Calculated properties

| Formula | Space group | Case | Method | Electronic density of states near the Fermi level (within about 0.2 eV) [states/eV per atom] | Strain energy [meV/atom] | Mean in-plane normal stress in the tension-positive convention [GPa] |
|---|---|---|---|---|---|---|
| monoclinic TiZrSi₂ | P2₁/m | +3% biaxial (100) strain at constant perpendicular cell length | GGA-PBE | 0.321 | 29.20 | 8.732 |